Compound; Symmetry; Case; Functional; Energy of formation [eV/atom]
orthorhombic Ba₆AuScAl₂Ta₂O₁₈; Immm, no. 71; -; r2SCAN; -3.0
tetragonal K₂Na₃B₃; P4/mmm, no. 123; spin-restricted; r2SCAN; 0.0
Ti4BN2; Cmcm; -; r2SCAN; -1.4
monoclinic P₈O₁₇; P2₁/m, no. 11; -; r2SCAN+rVV10; -2.0
cubic Ti₃Sb; Pm3̄n, no. 223; -; r2SCAN; -0.4
trigonal B₅C₃₆N₅; P3m1, no. 156; -; r2SCAN; -0.3
rhombohedral Ti₁₅MnC₈; R3m, no. 160; -; r2SCAN; -0.7
triclinic BaZnW₂Te₆; P1̄, no. 2; -; r2SCAN; -0.5
monoclinic Sr₂Gd₂Lu₂NiTe₅; Cm, no. 8; -; r2SCAN; -1.4
orthorhombic Ta₃Be₁₂C₁₀; Pmm2, no. 25; -; r2SCAN; -0.2
trigonal Ba₂Ni₂TeIO₁₂; P312, no. 149; -; r2SCAN+U; -1.5
triclinic BaNiInO₄; P1̄, no. 2; -; r2SCAN+U; -1.8
triclinic LiLa₃HfTiO₉; P1, no. 1; -; r2SCAN; -3.6
LN-type ZnSnO₃; -; -; HSE06; -1.6
LaNbF7; P21; -; HSE06+D3; -3.6
LiIrZnH6; F-43m; -; r2SCAN; -0.2